{"compound": "Ge3As2P", "space_group": "C2/m", "method": "HSE", "calculated minimum direct band gap [eV]": 1.40}
{"compound": "NaLa5Te8", "space_group": "I-4", "method": "HSE", "calculated minimum direct band gap [eV]": 1.75, "density [g/cm^3]": 6.38, "E_compound − E_competing phases [meV per atom]": -2}